O-deficient site (V_O) with added N close to the a-SiO2/a-InGaZnO4 interface, 6.4 Å into the a-InGaZnO4 from interface 1 by HSE06 (remark: one site in one model; a metastable level; the glass itself may hold the carrier; includes a wider rearrangement of the stack; an unsure charge correction; this method missed its lab check) => thermodynamic charge-state transition energy (+4/+3) measured from the valence band top of amorphous InGaZnO4 2.43 eV, thermodynamic charge-state transition energy (+3/+2) measured from the valence band top of amorphous InGaZnO4 2.25 eV